First-principles data

At the HSE06 hybrid DFT level, the O–Hf complex (O_i–Hf_Ga) in monoclinic Ga2O3 (most stable geometry for each charge state) (remark: not checked against measurements) shows a change in formation energy at a hydrostatic volume change of -1.5% (charge +1, Fermi level at the valence band top) of 256 meV, a change in formation energy at a hydrostatic volume change of +1.5% (charge +1, Fermi level at the valence band top) of -246 meV, a change in formation energy at -2% biaxial strain in the (001) plane (charge +1, Fermi level at the valence band top) of 446 meV, a change in formation energy at +2% biaxial strain in the (001) plane (charge +1, Fermi level at the valence band top) of -308 meV, a change in formation energy at -1% strain under uniaxial stress along [100] (charge +1, Fermi level at the valence band top) of 26 meV and a change in formation energy at +1% strain under uniaxial stress along [100] (charge +1, Fermi level at the valence band top) of -21 meV.